Formula	Symmetry	Case	Theory	Remark	Result
LaFBrI	R3m	-	r2SCAN+rVV10	doubtful: it includes the strain energy of another functional's geometry	formation enthalpy -3.08 eV atom⁻¹
ReIr5	Cmmm	-1.5% biaxial strain in the (001) plane	HSE06	-	density of states N(E) averaged over approximately EF ± 0.2 eV 0.554 states/eV per atom; elastic strain energy 15.08 meV/atom; average in-plane stress (tensile positive) -11.82 GPa